First-principles data

the lanthanum scandium oxide LaScO3 (No. 156) was studied in DFT (PBE) (remark: doubtful: it includes the strain energy of another functional's geometry), where its formation energy from the elements equals -3.40 eV per atom.
CdZnSeTe (No. 6) (ε_biax = +2% in the (001) plane) was studied in Stillinger-Weber (force field), where its average volume per atom equals 28.6 Å^3/atom.
the cadmium zinc oxide CdZnO2 (No. 156) was studied in PBE+D3(BJ) (remark: doubtful: the gap is so narrow that the bands may be crossed or inverted), where its computed direct gap E_g,dir equals 0.031 eV.
Within DFT (PBEsol), Pb2SSe (No. 123) is found to have a G_Hill of 30.80 GPa, an E_Hill of 77.98 GPa, an elastic tensor component C11 of 96.65 GPa, an elastic tensor component C12 of 59.39 GPa, an elastic tensor component C13 of 11.77 GPa and an elastic tensor component C33 of 140.4 GPa.